compound; space group; system; functional; remark; surface energy [J/m2]
Ag3Au2Sn; Fddd; (013) surface; r2SCAN; -; 0.73
YSb3Se6; P21/m; (1 0 1) surface plane; r2SCAN+rVV10; perhaps lowered by a distortion; 0.27
Ni2Co3Y; Cmmm; (1 0 0) surface plane; r2SCAN; -; 2.04
tetradymite (Bi2Te2S); R-3m; (0001) surface; r2SCAN+D4; -; 0.12
CoPrGe3; I4mm; (1 0 1) surface plane, NM calculation; r2SCAN; -; 1.18
WNa5O4N; Cmc21; (1 1 1) surface plane; r2SCAN+rVV10; may be polar; 0.88
ordered Mg0.4Hg0.2Zn0.4Se; C2; (3 0 -2) surface plane; r2SCAN; -; 0.41
MgK2O2; Ibam; (2 3 1) surface plane; r2SCAN; -; 0.60
Sr3ZnAl4; P63mc; (0001) surface; r2SCAN; -; 0.63
Ir2Mg3Y4; P2/m; (0 0 1) surface plane; r2SCAN; -; 0.79
Cu3La4O4S4; I-42m; (1 1 6) surface plane; r2SCAN; -; 0.78
Ti2CO; I41/amd; (0 0 1) surface plane; r2SCAN; -; 1.77
In4La3Ge; I4/mcm; (2 1 1) surface plane; r2SCAN+rVV10; -; 1.05
C11b CuHf2; -; (1 0 1) surface plane; r2SCAN; -; 2.22
Ge5As2Te8; P-3m1; (0001) surface plane; r2SCAN+rVV10; -; 0.17
ScTiRu2; Fm-3m; (110) surface; r2SCAN; -; 2.35
Ta3SiN2; P63/mmc; (10-13) surface plane; r2SCAN; -; 1.37
PdFe5; Cmmm; (0 2 1) surface plane; r2SCAN; -; 2.30
Al2W3Si4; C2; (1 3 -1) surface plane; r2SCAN; -; 2.20
Ag4SO4Se; P213; (2 1 0) surface plane; r2SCAN; -; 0.38
In4Hg2Rb; I4/mmm; (1 1 0) surface plane; r2SCAN+rVV10; -; 0.39
Mn3TaHf2; P-3m1; (0001) surface plane; r2SCAN; -; 1.85
MgCdSn2P4; I-4; (100) surface; r2SCAN+rVV10; -; 0.89
spinel Ti2LiO4; -; (3 1 1) surface plane; r2SCAN; -; 1.27